formula & system & method & Ta-F bond length (bond that breaks during the reaction) [Å] & Ta–F Mayer BO (bond cleaved in the reaction) & Al-H bond length (bond that breaks during the reaction) [Å] & Al–H Mayer BO (bond cleaved in the reaction) & Ta-H internuclear distance for the bond formed in going from reactants to products [Å] & MBO of the Ta–H bond that forms in the reaction \\
\hline
pre-reactive complex for gas-phase ligand exchange between TaHF$_4$ and AlH$_3$ to form TaH$_2$F$_3$ and AlH$_2$F & total electron spin 0 & ωB97X-D3(BJ) & 1.87 & 1.07 & 1.72 & 0.43 & 1.93 & 0.49 \\